{"compound": "α-La2W2O9", "system": "Mo_La (site 1 of 2), 1 in 4", "method": "DSH", "calculated max. energy gap near EF [eV]": 3.643, "calculated E_gap (HOMO-LUMO) [eV]": 3.643, "total magnetization of the cell [Bohr magnetons]": 3, "highest spin magnetic moment among all atomic sites [Bohr magnetons]": 1.830}